r2SCAN run on Au2AgPdCa4 [R-3m] finished: bulk modulus B0 = 52 GPa
r2SCAN+U run on V2Ti4O9 [Cc] finished: ⟨q_Bader⟩(Ti) = 2.18 e, ⟨q_Bader⟩(V) = 1.62 e, ⟨q_Bader⟩(O) = -1.33 e
r2SCAN run on NH4Li(H2PO4)2 [P21/c] finished: r2SCAN band gap without spin-orbit coupling = 6.31 eV
r2SCAN run on MgSc6S8 [Fm-3m] finished: average Bader volume per Mg atom = 5.4 Å3, average Bader volume per Sc atom = 10.5 Å3, average Bader volume per S atom = 26.5 Å3